r²SCAN gives C on O's site next to Si on Al's site in α-Al2O3 (space group R-3c) (in its lowest form at each charge) (remark: not checked against measurements) a relaxation volume (charge +1, Fermi level at the valence band top) of 2.6 Å³ and a relaxation volume (charge +1, Fermi level at the conduction band bottom) of 10.6 Å³.
r²SCAN (VASP) gives Be on Au's site at the coherent twin boundary on (111) in cubic Au (space group Fm-3m) a relaxation volume (far from the fault) of -4.0 Å³.